| Formula | Space group | System | Functional | Remark | Result |
|---|---|---|---|---|---|
| cubic AlAu | P2_13 | - | SevenNet-l3i5 (machine-learned potential) | - | lowest ω_opt(Γ) (< 0 if imaginary) 46.28 cm^-1 |
| hexagonal Al2RhTi | P-6m2 | in the TiAgAl2 lattice | PBEsol | without LO-TO splitting | highest optical phonon frequency at Γ 284 cm^-1 |
| tetragonal Al2GaInSb4 | I-4 | - | HISS | - | average electron effective mass 0.16 m0 |
| orthorhombic F3OW | Cmcm | +0.8% isotropic strain within the (100) plane | LAK | - | DOS near E_F (about ±0.2 eV) 0.729 states/eV per atom |
| Ni2CuZn | C2/m | - | PBEsol | - | average volume per atom 11.1 Å3/atom |
| tetragonal AlAs4GaMgSn | I-4 | at a pressure of 2 GPa | HSE06 | - | dilatation ΔV/V -2.935 % |
| trigonal CGe3Si2 | P3m1 | - | HISS | - | DOS near E_F (about ±0.2 eV) 0.019 states/eV per atom; VRH shear modulus G 77.02 GPa; Hill-averaged Young's modulus 186.4 GPa; second-order elastic constant C11 205.2 GPa; second-order elastic constant C12 53.84 GPa; second-order elastic constant C13 46.52 GPa |
| monoclinic Br6PRb | C2/m | +3% biaxial strain in (001), no Poisson relaxation | r2SCAN | - | lowest ω_opt(Γ) (< 0 if imaginary) 23.19 cm^-1 |
| orthorhombic Rh5Sn3 | Cmmm | - | r2SCAN | - | average volume per atom 16.0 Å3/atom |
| hexagonal AuLuO2 | P6_3/mmc | - | r2SCAN+rVV10 | - | theoretical min. direct gap 2.883 eV |
| TaSe2 | R-3m | - | HSE06+D3(BJ) | without LO-TO splitting | highest optical phonon frequency at Γ 290 cm^-1 |
| AuCuAl | Ama2 | - | WC | doubtful: it includes the strain energy of another functional's geometry | formation energy per atom -0.32 eV/atom |
| hexagonal LuP2Ta | P6_3/mmc | - | r2SCAN | without LO-TO splitting | highest optical phonon frequency at Γ 386 cm^-1 |
| NbRu2 | P63/mmc | on the lattice of MoRu2 | HSE06 | - | DOS near E_F (about ±0.2 eV) 0.685 states/eV per atom |
| rhombohedral Bi2CuO6Ru | R3 | at a pressure of 2 GPa | PBEsol+SOC | not the ground state; doubtful: the run may have ended in a false, metastable or unconverged electronic or spin state | magnetic moment per atom 0.00 μB/atom |
| Ta5Cr | C2/m | +1% uniaxial strain along [001] | HSEsol | - | theoretical band-gap energy 0.00 eV |